crystal & symmetry & functional & density [g/cm³] & energy above competing phases [meV/atom] & cohesive energy [eV/atom] \\
\hline
orthorhombic AgSH & P2$_1$2$_1$2$_1$ & r2SCAN & 4.24 & 7 & 2.85 \\